According to rev-vdW-DF2, Hf$_2$Zr$_2$S$_7$Se (No. 156) (+2% [0001] uniaxial strain) has a V/N of 22.9 Å³/atom.
According to rev-vdW-DF2, TiNb$_3$O$_8$ (No. 164) has a density of states N(E) averaged over approximately E$_F$ ± 0.4 eV of 0.637 states/eV per atom, a spin polarization P close to the Fermi level of 47.82 % and a maximum spin magnetic moment on a single atom of 0.579 μ_B.
According to PBEsol, ScInPbCl$_6$ (No. 149) (constrained to the ScInPbBr$_6$ lattice) has an electron effective mass of 2.91 m_0.
At the r2SCAN level, Fe$_6$CoPt$_2$Ru (No. 99) (remark: doubtful: it includes the strain energy of another functional's geometry) shows a formation energy of -0.10 eV per atom.